DFT results

wurtzite aluminum nitride, hydrogen-titanium pair (H_i–Ti_Al), spin magnetic moments of 1 and 0 μB in charge states +1 and 0, respectively, metastable in charge state +1
functional: DD-r²SCAN
remark: one charge is never the lowest (negative U); such values missed their lab check
PL band width W(0 K) for electron capture by the +1 state: 0.79 eV

B4 zinc oxide, platinum atom occupying a zinc lattice site, M_tot = 1 μ_B at q = +1, M_tot = 0 μ_B at q = 0
functional: DD-r²SCAN
remark: the spin is unsure; such values missed their lab check
emission bandwidth at 0 K for hole capture by a center of charge 0: 0.41 eV

alpha-Al2O3 (space group R-3c), Pt on Al's site, net spin 1 μB at charge 0 and 2 μB at charge -1
functional: DFT (r2SCAN)
remark: such values missed their lab check
PL band width W(0 K) for electron capture by the 0 state: 0.76 eV
emission bandwidth at 0 K for hole capture by a center of charge -1: 0.65 eV

hexagonal lanthanum oxide (space group P-3m1), germanium atom occupying a lanthanum lattice site, spin magnetic moments of 1 and 0 μB in charge states 0 and -1, respectively, metastable in charge state 0
functional: hybrid DFT (HSE06)
remark: one charge is never the lowest (negative U); the host also self-traps holes; such values missed their lab check
emission bandwidth at 0 K for hole capture by a center of charge -1: 0.49 eV

4H-silicon carbide (space group P63mc), magnesium-beryllium pair (Mg_Si–Be_Si), hh configuration (hexagonal Si site + hexagonal Si site), total magnetic moment 2 μB for q = 0 and 1 μB for q = -1, metastable configuration for q = -1
functional: HISS
remark: the spin is unsure; such values missed their lab check
PL band width W(0 K) for electron capture by the 0 state: 0.41 eV
emission bandwidth at 0 K for hole capture by a center of charge -1: 0.39 eV

rutile germanium dioxide (space group P42/mnm), nickel atom occupying a germanium lattice site, M_tot = 0 μ_B at q = 0, M_tot = 1 μ_B at q = -1
functional: DD-r²SCAN
remark: such values missed their lab check
PL band width W(0 K) for electron capture by the 0 state: 0.66 eV

wurtzite gallium nitride (space group P63mc), vacancy-beryllium pair (V_Ga–Be_Ga), M_tot = 2 μ_B at q = -2, M_tot = 1 μ_B at q = -3
functional: DD-r²SCAN
remark: the pair isn't bound at some charges; such values missed their lab check
PL band width W(0 K) for electron capture by the -2 state: 0.43 eV
emission bandwidth at 0 K for hole capture by a center of charge -3: 0.38 eV

HfZrO4 (HZO) (space group Pc), vacancy on the hafnium sublattice, M_tot = 1 μ_B at q = -3, M_tot = 0 μ_B at q = -4
functional: DFT (r2SCAN)
remark: one charge is never the lowest (negative U); such values missed their lab check
PL band width W(0 K) for electron capture by the -3 state: 0.59 eV

β-gallium oxide (space group C2/m), rhenium atom occupying a gallium lattice site, 6-fold O-coordinated Ga site, mean distance 2.00 Å, total magnetic moment 0 μB for q = +4 and 1 μB for q = +3, metastable configuration for q = +4
functional: hybrid DFT (HSE06)
remark: such values missed their lab check
PL band width W(0 K) for electron capture by the +4 state: 0.52 eV

diamond cubic silicon (space group Fd-3m), zinc-germanium pair (Zn_Si–Ge_Si), M_tot = 1 μ_B at q = -1, M_tot = 0 μ_B at q = -2
functional: hybrid DFT (HSE06)
remark: such values missed their lab check
PL band width W(0 K) for electron capture by the -1 state: 0.16 eV

rutile (titanium dioxide), osmium atom occupying a titanium lattice site, M_tot = 1 μ_B at q = -1, M_tot = 0 μ_B at q = -2
functional: hybrid DFT (HSE06)
remark: the spin is unsure; depends on the cell's size; the host also self-traps holes; such values missed their lab check
emission bandwidth at 0 K for hole capture by a center of charge -2: 0.39 eV

monoclinic hafnium oxide (space group P21/c), lithium-tin pair (Li_i–Sn_Hf), spin magnetic moments of 1 and 0 μB in charge states 0 and -1, respectively, metastable in charge state 0
functional: hybrid DFT (HSE06)
remark: one charge is never the lowest (negative U); the host also self-traps holes; such values missed their lab check
emission bandwidth at 0 K for hole capture by a center of charge -1: 0.57 eV